We ran r2SCAN meta-GGA on a defect pair of a niobium dopant on a hafnium site and a strontium dopant on a hafnium site in monoclinic hafnia (minimum-energy configuration at every charge state) (remark: not checked against measurements) and found that its lowest principal value of the elastic dipole (positive if it expands the crystal) (charge -1, Fermi level at the valence band top) is 7.5 eV, its middle principal value of the elastic dipole (positive if it expands the crystal) (charge -1, Fermi level at the valence band top) is 14.0 eV and its highest principal value of the elastic dipole (positive if it expands the crystal) (charge -1, Fermi level at the valence band top) is 19.2 eV.

We ran r2SCAN meta-GGA on a defect pair of a hafnium dopant on an aluminum site and a missing aluminum atom in θ-aluminum oxide (space group C2/m, monoclinic) (in the lowest-energy configuration along its migration path) (remark: a rival form or path lies close; not checked against measurements) and found that its lowest principal value of the elastic dipole (positive if it expands the crystal) (charge -2, Fermi level at the valence band top) is 4.8 eV, its middle principal value of the elastic dipole (positive if it expands the crystal) (charge -2, Fermi level at the valence band top) is 12.1 eV and its highest principal value of the elastic dipole (positive if it expands the crystal) (charge -2, Fermi level at the valence band top) is 23.2 eV.

When a defect pair of a boron dopant on a carbon site and a scandium dopant on a silicon site in 4H-silicon carbide (minimum-energy configuration at every charge state) is calculated with r2SCAN meta-GGA (remark: not checked against measurements), the lowest principal value of the elastic dipole (positive if it expands the crystal) (charge -1, Fermi level at the valence band top) is 13.6 eV, the middle principal value of the elastic dipole (positive if it expands the crystal) (charge -1, Fermi level at the valence band top) is 21.4 eV and the highest principal value of the elastic dipole (positive if it expands the crystal) (charge -1, Fermi level at the valence band top) is 22.4 eV.

When a defect pair of a lanthanum dopant on a zirconium site and a tungsten dopant on a hafnium site in HfZrO<sub>4</sub> (HZO) (space group Pc, monoclinic) (ordered phase of the alloy, minimum-energy defect configuration at each q) is calculated with HSE06 hybrid DFT (remark: the supercell may bias an open shell's anisotropy; not checked against measurements), the lowest principal value of the elastic dipole (positive if it expands the crystal) (charge 0) is 9.2 eV, the middle principal value of the elastic dipole (positive if it expands the crystal) (charge 0) is 11.5 eV and the highest principal value of the elastic dipole (positive if it expands the crystal) (charge 0) is 17.6 eV.

We ran DD-r2SCAN on a defect pair of a silicon dopant on a boron site and a silicon dopant on a boron site in c-boron nitride (minimum-energy configuration at every charge state) (remark: not checked against measurements) and found that its lowest principal value of the elastic dipole (positive if it expands the crystal) (charge +1, Fermi level at the valence band top) is 28.1 eV, its middle principal value of the elastic dipole (positive if it expands the crystal) (charge +1, Fermi level at the valence band top) is 37.7 eV and its highest principal value of the elastic dipole (positive if it expands the crystal) (charge +1, Fermi level at the valence band top) is 39.3 eV.